transition-state theory on rev-vdW-DF2//r2SCAN+rVV10 predicts that the reaction [C6H6N]* + Mo(NtBu)2(NMe2)2 → NMe2* + [C6H6N]Mo(NtBu)2(NMe2) (Mo(NtBu)2(NMe2)2 = bis(tert-butylimido)bis(dimethylamido)molybdenum) at a full inhibitor layer of aniline (bound by aniline → C6H6N* + ½ H2; 4.5 per nm²) on bare TiN(100) (1.78 nm² cell, gas at 10 Pa) (remark: not checked against measurements; from a constrained structure, not a true saddle; its electronic state is in doubt; with estimated vibrations) has a log10 of the first-order rate constant for reaction of the adsorbed species, in s⁻¹, at 250 °C of -50.6.

ωB97M-V//ωB97X-D3(BJ) gives gaseous WH2F (name: fluorodihydridotungsten) a ground-state 2S + 1 value of 4.

PBE0-D3(BJ)//ωB97X-D3(BJ) gives the NiCl(C₂H₄) + Cl⁺ + 2e⁻ channel in the electron ionization of gas-phase NiCl₂(C₂H₄) (remark: not checked against measurements) a minimum energy thermochemically required for the reaction at 0 K of 15.62 eV.

r²SCAN predicts that monoclinic P21/c Hf₀.₅Zr₀.₅O₂ with 6.25% Al substitution on the cation sublattice and, on the O sublattice, 1.56% charge-compensating plus 3.12% uncompensated vacancies (fully relaxed Hf₁₅Zr₁₅Al₂O₆₁ supercell, one special quasi-random structure) (remark: not checked against measurements) has a relative energy with respect to the ferroelectric Pca2_1 phase of -23.4 meV per formula unit.

PBEsol + Boltzmann transport with a constant mean free path predicts that LaAl (Cmcm) (r2SCAN structure, axes c < b < a) (remark: the same calculation in r2SCAN missed its lab check; so anisotropic that a polycrystal's value can lie far from the mean) has an ordinary Hall coefficient R_0 at 295 K in a weak field parallel to a (negative for electron-like carriers) of -9.77 ×10⁻¹⁰ m³/C, an ordinary low-field Hall coefficient R_H for B ∥ b at 295 K (negative for electrons) of 10.5 ×10⁻¹⁰ m³/C, a low-field ordinary Hall coefficient R_H at 295 K for B ∥ c of -8.43 ×10⁻¹⁰ m³/C and an orientationally averaged weak-field ordinary Hall coefficient at 295 K of -2.56 ×10⁻¹⁰ m³/C.

rev-vdW-DF2 predicts that the reaction Ru(cyclo[CH2CHCHCHCHCH])(C6H6)* → Ru(C6H6)* + cyclo[CH2CHCHCHCHCH]* on Ru/Si-terminated CsCl-type RuSi(110) (remark: this method missed its lab check) has a transition-state energy relative to the adsorbed reactant of 1.06 eV.

PBEsol ΔSCF on r2SCAN+rVV10 geometries gives a C atom (in CH3AlCl; bonded to 3 H and Al) of reacted AlMe2Cl (split into CH3AlCl (on O) and CH3 (on Si)) on dried amorphous SiO2, with strained, exposed Si and 1.4 free OH per nm² (coverage 0.69 per nm²) (remark: its lab check passed, but had no case like this; one small patch, and a learned potential made the glass; the surface is metastable, as it has a lower form; other products may be lower) an E_B(C 1s) (adsorbate-free surface E_vac = 0, calibrated to one experimental line) of 290.09 eV.

transition-state theory on rev-vdW-DF2//r2SCAN+rVV10 predicts that the reaction C5H15N2Si* + H* → CH4 + C4H12N2Si* at a full inhibitor layer of tris(dimethylamino)(methyl)silane (bound by SiMe(NMe2)3 + H* → SiC5H15N2* + C2H7N; 1.8 per nm²) on amorphous Al₂O₃ with 7.2 OH/nm² (1.11 nm² supercell) (remark: r2SCAN+rVV10 missed its lab check on layers' densities and losses; one patch of a glass that a learned potential made; the slab has a lower form; with estimated vibrations) has a log10 of the net turnover frequency in s⁻¹ at 150 °C, neglecting competing reactions of -3.8, a log10 of the net turnover frequency in s⁻¹ at 250 °C, neglecting competing reactions of -0.4, a log10 of the net turnover frequency in s⁻¹ at 350 °C, neglecting competing reactions of 1.9 and a log10 of the net turnover frequency in s⁻¹ at 450 °C, neglecting competing reactions of 3.6.